Within hybrid DFT (HSE06), a (110) thin film of PdCuZnAl (with a thickness of about 11 Å) is found to have a work function of 4.77 eV. a FeRh₂Ge(100) slab [I4/mmm, tetragonal] (film thickness 7.9 Å) was studied in hybrid DFT (HSE06), where its work function equals 4.48 eV. A (100) film of YCo2BGe (about 7 Å thick (on the ordered crystal's own axes), with Ni for the outermost Co) was studied in DFT (r2SCAN), where its work function equals 3.59 eV. Within DFT (r2SCAN), a MgCo₄Sn₆(001) slab [I4̄2m, tetragonal] (film thickness 4.7 Å) is found to have a work function of 4.67 eV. an AgCu₇(110) slab [P4/mmm, tetragonal] (film thickness 3.7 Å) was studied in DFT (LDA), where its work function equals 4.88 eV. A (112̄0) thin film of BaSrCu₂Si₂ (~8 Å thick, outermost Ba replaced by Cs) was studied in DFT (r2SCAN), where its work function equals 2.80 eV. Within HISS, a La₅Ag₄Al(101) slab [P4/mmm, tetragonal] (film thickness 11.0 Å) is found to have a work function of 3.04 eV. The (10-10) surface of Mg3Pt2PdGa3 [P-62m] (12.0 Å film) was studied in DFT-PBEsol, where its work function equals 4.03 eV. Within vdW-DF-cx, a Ta₃Mo₂Rh(010) slab [Cmmm, orthorhombic] (film thickness 20.1 Å) is found to have a work function of 4.53 eV. Within hybrid DFT (HSE06), a Ta₃WMo₂(110) slab [P4/mmm, tetragonal] (film thickness 9.0 Å) is found to have a work function of 4.81 eV. A (110) thin film of CV₂ (~7 Å thick, outermost V replaced by Mo) was studied in DFT (r2SCAN), where its work function equals 3.40 eV. a Pd₂Al(001) slab [Pnma, orthorhombic] (film thickness 11.7 Å) was studied in r2SCAN+rVV10, where its work function equals 4.51 eV.